Simulation summary

Nb6AlAs in Pm-3; PET-MAD-S 1.6 (machine-learned potential); shear modulus (Hill average) 64.39 GPa; Young's modulus (Hill average) 166.9 GPa; elastic constant C11 239.4 GPa; elastic constant C12 84.84 GPa; elastic constant C44 56.97 GPa; Poisson's ratio (Hill average) 0.296
Sr2HgH6 in I4/mmm; PET-OMAD-S (machine-learned potential); shear modulus (Hill average) 19.88 GPa; Young's modulus (Hill average) 50.97 GPa; elastic constant C11 74.74 GPa; elastic constant C12 9.56 GPa; elastic constant C13 30.53 GPa; elastic constant C33 59.83 GPa
Ta2TiCN2 in Amm2; PET-MAD-S 1.6 (machine-learned potential); shear modulus (Hill average) 156.6 GPa; Young's modulus (Hill average) 394.1 GPa
Li2Ba2Cd3Sn3 in Cm; PET-OMAD-S (machine-learned potential); shear modulus (Hill average) 17.73 GPa; Young's modulus (Hill average) 45.26 GPa
GeBi2Sb2Te7 in P-3m1; LDA; shear modulus (Hill average) 29.15 GPa; Young's modulus (Hill average) 71.62 GPa; elastic constant C11 89.57 GPa; elastic constant C12 20.03 GPa; elastic constant C13 30.29 GPa
trigonal Te; PBE+D3(BJ); shear modulus (Hill average) 24.07 GPa; Young's modulus (Hill average) 59.25 GPa; energy relative to the P3121 structure 0.00 meV/atom; Poisson's ratio (Hill average) 0.231 [experimental value: shear modulus 16 GPa (trigonal), Young's modulus 41 GPa, Poisson's ratio 0.33 (hexagonal)]
ordered GaP0.5As0.25Sb0.25 in Cm; PET-OMat-S (machine-learned potential); shear modulus (Hill average) 39.07 GPa; Young's modulus (Hill average) 96.40 GPa; Poisson's ratio (Hill average) 0.234; Vickers hardness (empirical estimate) 5.899 GPa; longitudinal speed of sound in a polycrystal 4.886 km/s; transverse speed of sound in a polycrystal 2.880 km/s
WSnS4 in Imma; PET-OMat-S (machine-learned potential); shear modulus (Hill average) 23.24 GPa; Young's modulus (Hill average) 56.24 GPa; Poisson's ratio (Hill average) 0.210; longitudinal speed of sound in a polycrystal 3.549 km/s; transverse speed of sound in a polycrystal 2.150 km/s; elastic Debye temperature 246.2 K